DFT results

crystal	symmetry	theory	result
KSr2Ti2OsO9	P21/m	r²SCAN+U	atomic volume 12.0 A^3/atom
SrGa₂Sn₃	Pnma	r2SCAN meta-GGA	atomic volume 28.1 A^3/atom
NbC₆	R3̄m	r2SCAN meta-GGA	atomic volume 8.9 A^3/atom
K₂MgGeTe₄	I4̄2m	r2SCAN meta-GGA	theoretical density 4.23 g/cm^3; energy relative to competing phases -15 meV/atom; cohesive energy 2.91 eV per atom